Compound	Theory	Remark	Result
glassy (Ta2O5)0.562(WO3)0.438	r2SCAN+rVV10	a learned potential made the glass	gravimetric density 6.759 g/cm^3; Young's modulus 68.717 GPa; ⟨CN_cation⟩ 5.485; mean bond distance 1.925 Å; ΔEf -2.767 eV per atom
glassy ZnO–SnO2 (67 mol% ZnO, 33 mol% SnO2)	r2SCAN+rVV10	a learned potential made the glass	specific mass 6.11 g/cm^3
amorphous As13Se41S31Te15	r2SCAN+rVV10	a learned potential made the glass	specific mass 3.99 g/cm^3
glassy (ZrO2)0.62(BaO)0.38	r2SCAN+rVV10	a learned potential made the glass	specific mass 5.18 g/cm^3
amorphous Si65Al23Ba12 oxynitride with 19% N	r2SCAN+rVV10	a learned potential made the glass	gravimetric density 3.087 g/cm^3; Young's modulus 88.080 GPa; ⟨CN_cation⟩ 4.569; mean bond distance 1.967 Å; ΔEf -2.677 eV per atom
glassy (SiO2)0.75(Y2O3)0.25	r2SCAN+rVV10	a learned potential made the glass	gravimetric density 3.589 g/cm^3; Young's modulus 80.892 GPa; ⟨CN_cation⟩ 4.967; mean bond distance 1.985 Å; ΔEf -3.326 eV per atom
glassy (Nb2O5)0.613(HfO2)0.387	r2SCAN+rVV10	a learned potential made the glass	specific mass 5.23 g/cm^3
glassy Al0.92Hf0.08O1.178N0.241	r2SCAN+rVV10	a learned potential made the glass	gravimetric density 3.857 g/cm^3; Young's modulus 183.525 GPa; ⟨CN_cation⟩ 4.601; mean bond distance 1.857 Å; ΔEf -2.901 eV per atom